First-principles data

When tungsten substituting for indium together with added hydrogen near the amorphous HfO2/amorphous In3GaZn2O8 interface (distance from interface 1 into the amorphous In3GaZn2O8: 3.0 Å) is calculated with TASK (remark: one site in one model; a metastable level in HSE06; the glass itself may hold the carrier; the passivant doesn't stay bonded at the defect; the same calculation in HSE06 missed its lab check), the transition level above valence band of amorphous In3GaZn2O8 (+3/+2) is 1.73 eV.
We ran LAK on r2SCAN geometries on an O atom (bonded to 2 In and 2 Zn; to 1 In and 3 Zn without the defect; 3.00 Å from the defect) at interstitial H (charge -1; as H on metal; nearest metals Zn at 1.6 Å, Zn at 1.7 Å, In at 2.6 Å, Ga at 2.9 Å and Zn at 3.2 Å) in amorphous InGaZnO_x (In/Ga/Zn molar ratio 2/1/1) (remark: such values missed their lab check; a learned potential made the glass; usually not the lowest form at this charge; includes a lasting rearrangement of the glass; the sign means little, as η is near 1) and found that its quadrupole coupling C_Q of ¹⁷O is -1.84 MHz.
When the gas-phase dissociation SnH(OMe)2 → SnH(OMe) + OCH3 is calculated with ωB97M-V//ωB97X-D3(BJ) (remark: not checked against measurements), the bond dissociation energy at 0 K is 1.71 eV.
We ran a collision-limit estimate on PBE0-D3(BJ) on the gas-phase reaction Ir(guan)3 → Ir(guan)2 + guan (guan: N,N'-diisopropyl-2-dimethylamidoguanidinato) (remark: not checked against measurements) and found that its log10 of an upper bound on the high-pressure rate constant in s⁻¹ (200 °C) is -6.1, its log10 of an upper bound on the high-pressure rate constant in s⁻¹ (300 °C) is -0.9 and its log10 of an upper bound on the high-pressure rate constant in s⁻¹ (400 °C) is 2.7.
When the aqueous conversion of [Co(H2NSO3)(H2O)5]⁺ (octahedral, quartet, ligand bound by 1 amide N) to [Co(H2NSO3)(H2O)4]⁺ (octahedral, quartet, ligand bound by 1 amide N and 1 sulfuryl O) (balanced by liquid water; ligand, in any protonation state: sulfamate) is calculated with r2SCAN-D4/SMD//B3LYP-D4 with no outer waters (remark: not checked against measurements), the standard Gibbs energy change at 25 °C is 13.8 kJ/mol.
We ran r2SCAN on r2SCAN+rVV10 geometries on reacted PH3 (split into PH2 (on Si) and H (on N)) on bare β-Si3N4(0001) (coverage 0.67 per nm²) (remark: the surface is metastable, as it has a lower form; other products may be lower) and found that its shift of the vacuum level by the adsorbate (relative to the adsorbate-free surface) is -0.11 eV.
When an O atom (neighbours In at 2.09 Å (which has 5 O), In at 2.10 Å (6 O), In at 2.10 Å (3 O); 3.03 Å from the defect) at interstitial H (charge -1; as H on metal; nearest metals In at 1.7 Å, In at 3.1 Å, In at 3.2 Å, Ga at 3.4 Å and Ga at 3.5 Å) in amorphous InGaZnO_x (In/Ga/Zn molar ratio 2/2/1) is calculated with LAK on r2SCAN geometries (remark: such values missed their lab check; a learned potential made the glass; usually not the lowest form at this charge; includes a lasting rearrangement of the glass), the quadrupole coupling C_Q of ¹⁷O is 3.98 MHz and the field-gradient asymmetry η is 0.72.
We ran DFT-r2SCAN on Heusler AlCu2Sc (crystal structure from r2SCAN) and found that its mean Fermi velocity is 6.71 ×10⁵ m/s.
We ran transition-state theory on r2SCAN+rVV10 on the reaction MoO2Cl2 → MoOCl2* + O* at a full inhibitor layer of acetic acid (bound by AcOH → C2H3O2* + ½ H2; 7.6 per nm²) on bare Ru(0001) surface (A = 1.57 nm², P = 10 Pa) (remark: not checked against measurements; the adsorbed precursor is ionized, so this holds only at about one per cell; the inhibitors move aside, over an unknown barrier; the product can fall back, so it assumes a further step that takes 1 s; with estimated vibrations) and found that its log10 of the net rate per site in s⁻¹, ignoring competing reactions (250 °C) is -24.2, its log10 of the net rate per site in s⁻¹, ignoring competing reactions (400 °C) is -21.8 and its log10 of the net rate per site in s⁻¹, ignoring competing reactions (550 °C) is -20.3.
We ran ωB97M-V//ωB97X-D3(BJ) on gaseous SeOCl (name: chlorooxoselenium) (remark: a ground state's spin is unsure) and found that its change in the anion's energy on relaxing from the neutral's geometry is -0.28 eV.
When calcium interstitial in amorphous Si4O5N2 (charge q = 0, average of all cells) is calculated with r2SCAN+rVV10 on r2SCAN geometries (remark: not checked against measurements; a learned potential made the glass; a lower path may be missing), the barrier to migrate 10 Å from its lowest site is 2.56 eV.
We ran DFT (LDA) on polar orthorhombic (Pca21) ZrO2 with In on 6.25% of the cation sites and compensating vacancies on 1.56% of the O sites ((001) film at -2% biaxial strain, one quasi-random Zr30In2O63 cell) (remark: not checked against measurements) and found that its lattice constant a is 5.108 Å, its lattice constant b is 4.924 Å and its lattice constant c is 5.124 Å.